Simulation summary

crystal & space group & theory & result \\
\hline
ordered Ta$_{0.5}$Nb$_{0.5}$Pd$_2$ & No. 47 & DFT-r2SCAN & nearest neighbours (Pd–Pd) 2.78 Å; nearest neighbours (Ta–Pd) 2.78 Å; nearest neighbours (Nb–Pd) 2.79 Å \\
Co2AgZn3 & Cmmm & DFT-r2SCAN & nearest neighbours (Co–Zn) 2.54 Å; nearest neighbours (Ag–Zn) 2.62 Å \\
Mg2Ni5CuB2 & P4/mbm & DFT-r2SCAN & nearest neighbours (Ni–B) 2.03 Å; nearest neighbours (Mg–B) 2.42 Å; nearest neighbours (Ni–Cu) 2.46 Å \\
BaPdCl$_4$ & No. 60 & r²SCAN+rVV10 & nearest neighbours (Pd–Cl) 2.31 Å; nearest neighbours (Ba–Cl) 3.14 Å \\
C$_{18}$H$_{16}$S$_2$ & No. 2 & r²SCAN+rVV10 & nearest neighbours (C–H) 1.08 Å; nearest neighbours (C–C) 1.34 Å; nearest neighbours (C–S) 1.72 Å \\
Sr$_2$NiPtAl$_4$ & No. 38 & DFT-r2SCAN & nearest neighbours (Ni–Al) 2.44 Å; nearest neighbours (Pt–Al) 2.56 Å; nearest neighbours (Sr–Ni) 3.04 Å; nearest neighbours (Sr–Pt) 3.08 Å \\
ordered Mg$_2$In$_{1.5}$Ga$_{1.5}$ & No. 220 & DFT-r2SCAN & nearest neighbours (Mg–Ga) 2.79 Å; nearest neighbours (In–Ga) 2.93 Å \\
Li4PdGeO6 & C2 & DFT-r2SCAN & nearest neighbours (Ge–O) 1.90 Å; nearest neighbours (Pd–O) 2.00 Å; nearest neighbours (Li–O) 2.04 Å \\
RaFe$_2$(P$_2$O$_7$)$_2$ & No. 2 & r²SCAN+U & nearest neighbours (P–O) 1.50 Å; nearest neighbours (Fe–O) 1.96 Å; nearest neighbours (Ra–O) 2.83 Å \\
MgMn2O4 & I41/a & r²SCAN+U & nearest neighbours (Mn–O) 1.92 Å; nearest neighbours (Mg–O) 1.99 Å \\
RhSeBr & No. 11 & r²SCAN+rVV10 & nearest neighbours (Rh–Se) 2.42 Å; nearest neighbours (Rh–Br) 2.62 Å \\
SrSn$_4$ & No. 74 & DFT-r2SCAN & nearest neighbours (Sn–Sn) 2.88 Å; nearest neighbours (Sr–Sn) 3.42 Å \\